According to AM05, SnZr2HfO8 (space group P-42m) has an enthalpy of mixing ΔH_mix from the P-43m end members Zr3SnO8 and Hf3SnO8 of 0.023 meV per atom.